{"compound": "orthorhombic Hf4Ag3PdCu4", "space_group": "Pmm2, No. 25", "method": "SOGGA", "remark": "doubtful: it includes the strain energy of another functional's geometry", "energy relative to the I4mm order [meV/atom]": -1.685}
{"compound": "Rb2I3BrF2", "space_group": "Pmm2", "method": "hybrid DFT (HSE06)", "energy relative to the I4mm order [meV/atom]": -5.306}
{"compound": "Nb3VCr2Co2", "space_group": "Cmmm", "method": "hybrid DFT (HSE06)", "remark": "doubtful: it includes the strain energy of another functional's geometry", "energy relative to the I4mm order [meV/atom]": -35.84}
{"compound": "tetragonal BaSrCa4P2Bi2", "space_group": "P4mm, No. 99", "system": "0% unlike-species pairs, P4mm ordering", "method": "DFT (PBEsol)", "energy relative to the I4mm order [meV/atom]": -3.236}
{"compound": "Nb3MoAl4", "space_group": "Amm2", "method": "DFT (r2SCAN)", "remark": "doubtful: it includes the strain energy of another functional's geometry", "energy relative to the I4mm order [meV/atom]": -1.954}
{"compound": "InGaAlSb3", "space_group": "P1", "system": "P1 order", "method": "DFT (r2SCAN)", "remark": "doubtful: it includes the strain energy of another functional's geometry", "energy relative to the I4mm order [meV/atom]": -0.051}
{"compound": "orthorhombic GdCoPbSi2", "space_group": "Aem2, No. 39", "method": "DFT (r2SCAN)", "remark": "doubtful: it includes the strain energy of another functional's geometry", "energy relative to the I4mm order [meV/atom]": -62.42}
{"compound": "orthorhombic La2Lu2SiGeO", "space_group": "Cmmm, No. 65", "method": "hybrid DFT (HSE06)", "remark": "doubtful: it includes the strain energy of another functional's geometry", "energy relative to the I4mm order [meV/atom]": 0.168}
{"compound": "tetragonal VWMoPd", "space_group": "P4mm, No. 99", "system": "43% unlike-species pairs, P4mm ordering", "method": "SOGGA", "remark": "doubtful: it includes the strain energy of another functional's geometry", "energy relative to the I4mm order [meV/atom]": -32.46}